Simulation summary

Compound; Symmetry; Case; Method; a-axis lattice constant [Å]; c lattice constant [Å]; Average bond length at the dopant site (8 nearest neighbors) [Å]; Change in average atomic volume [%]
Hf2FeIr2CoGa2; P-4m2; Al substituting for Ga, 25% Al; PBEsol; 4.339; 6.127; 2.639; -0.006